Simulation summary

## pyrochlore Nd2Zr2O7
r2SCAN+D3 results
formation energy: -3.8 eV per atom
experiment: formation enthalpy -967.24 kcal/mol (298 K)